Simulation summary

With LDA, we obtain for Nb3VFe4Sb4 [P-43m] (remark: doubtful: it includes the strain energy of another functional's geometry) an excess enthalpy over a mechanical mixture of F-43m NbFeSb and F-43m VFeSb of 10.40 meV/atom.